When FeSn2 (Fddd) (spins ferromagnetic) is calculated with PBEsol, the magnetization M is 0.5 μB/atom.
When Zr6CBi (R-3) is calculated with r²SCAN+SOC, the N(E) within ~0.2 eV of EF is 0.482 states/eV per atom.